First-principles data

Si on C's site near the interface of nitrided SiO2 on the polar faces of 4H-SiC, 3.1 Å into the 4H-SiC from interface 2, the C face, (000-1), of 4H-SiC against nitrided SiO2, at a site bonded to 4 Si; hybrid DFT (HSE06) (remark: one site in one model; this method missed its lab check); Hubbard U of the defect level, U_eff, with q = -1 as the middle charge state: -0.58 eV
N at the O site near the SiO2-on-GaN polar-face interfaces, 1.2 Å into the amorphous SiO2 from interface 2, the N face, (000-1), of GaN against SiO2, at a site bonded to 2 Si; DFT (r2SCAN) (remark: one site in one model; includes a wider rearrangement of the stack; not converged with the cell's size; the same calculation in HSE06 missed its lab check); Hubbard U of the defect level, U_eff, with q = +1 as the middle charge state: 1.76 eV; Hubbard U of the defect level, U_eff, with q = 0 as the middle charge state: -0.54 eV
interstitial oxygen near the interface between amorphous Al2O3 and the underlying amorphous In3GaZn2O8, 2.3 Å into the amorphous Al2O3 from interface 1, bonded to 2 O at charge +2, bonded to 1 Al + 1 In + 1 Zn at charge -2; HISS (remark: one site in one model; the defect moves or rebonds away from this site; its depth differs with its charge; the same calculation in HSE06 missed its lab check); Hubbard U of the defect level, U_eff, with q = 0 as the middle charge state: 0.74 eV; Hubbard U of the defect level, U_eff, with q = -1 as the middle charge state: 0.21 eV
carbon vacancy close to the interface between an Al2O3 overlayer and 4H-SiC(0001), 1.4 Å into the 4H-SiC from interface 1, the Si face, (0001), of 4H-SiC against Al2O3, at a site bonded to 4 Si; DFT (r2SCAN) (remark: one site in one model; the same calculation in HSE06 missed its lab check); Hubbard U of the defect level, U_eff, with q = -1 as the middle charge state: -0.27 eV
interstitial oxygen near the interface between amorphous ZrO2 and the underlying amorphous Al2O3, 4.4 Å into the amorphous ZrO2 from interface 2, bonded to 2 O + 1 Zr at charge +2, bonded to 3 Zr at charge -2; hybrid DFT (HSE06) (remark: one site in one model; this method missed its lab check); Hubbard U of the defect level, U_eff, with q = +1 as the middle charge state: 0.95 eV; Hubbard U of the defect level, U_eff, with q = 0 as the middle charge state: 0.67 eV
an In vacancy near the interface of Al2O3 on In-terminated InP(001), 0.2 Å into the InP from interface 1, the upper cation-terminated (001) face of InP against Al2O3, at a site bonded to 3 O + 2 P; hybrid DFT (HSE06) (remark: one site in one model; includes a wider rearrangement of the stack; not converged with the cell's size; a charge may be bound only by the small cell; this method missed its lab check); Hubbard U of the defect level, U_eff, with q = -1 as the middle charge state: -1.24 eV; Hubbard U of the defect level, U_eff, with q = -2 as the middle charge state: 1.32 eV